Crystal	Space group	Theory	Theoretical band gap Eg [eV]
tetragonal Co2ZrGe2	I4/mmm	DFT-r2SCAN	0.00